First-principles data

When MgScAlS4 [Imma] is calculated with DFT (LDA), the average electron effective mass is 0.38 m_0.

When CuInSn [R-3m] is calculated with PBEsol+D3(BJ), the DOS near E$_{F}$ (about ±0.2 eV) is 0.385 states/eV per atom.

We ran DFT-r2SCAN on ordered Mg$_{0.25}$Zn$_{0.75}$O [Pmmm] and found that its formation energy per atom is -1.93 eV atom⁻¹.

When Zr$_{2}$WTi$_{3}$ [R-3m] is calculated with DFT-PBEsol, the volume per atom is 18.3 Å^3/atom.

We ran SevenNet-0 (machine-learned potential) on Ca$_{2}$InIO$_{6}$ [R3] and found that its lowest q = 0 optical phonon frequency ν$_{opt}$ (minus sign if imaginary) is 49.96 cm-1.

When ordered GeS$_{1.5}$Se$_{0.5}$ [Pm] is calculated with r2SCAN+rVV10, the unit cell dimension a is 5.978 Å, the lattice constant b is 3.462 Å, the c lattice constant is 5.982 Å, the D$_{calc}$ is 4.297 g/cm³, the average nearest-neighbour interatomic distance is 2.426 Å and the lattice parameter β (conventional cell) is 90.01 deg.

We ran r2SCAN+SOC on ReRh$_{2}$ [Cmcm] (+2% biaxial strain in the (010) plane, other dimensions held) and found that its DOS near E$_{F}$ (about ±0.2 eV) is 0.655 states/eV per atom, its ΔE vs. the undeformed cell is 26.06 meV atom⁻¹ and its avg. in-plane stress (+ = tension) is 14.17 GPa.

When CsZnAs [P4/nmm] is calculated with DFT (LDA), the formation energy per atom is -0.50 eV atom⁻¹.